## rhombohedral MoSTe [#160], (0001) biaxial strain, ε_∥ = +3.6%, ε_⊥ = 0
PBE+D3(BJ) results
lowest Γ-point phonon frequency excluding acoustic modes (imaginary reported as negative): 158.1 1/cm

## monoclinic TiSiO4 [#3]
SevenNet-0 (machine-learned potential) results
lowest Γ-point phonon frequency excluding acoustic modes (imaginary reported as negative): -97.67 1/cm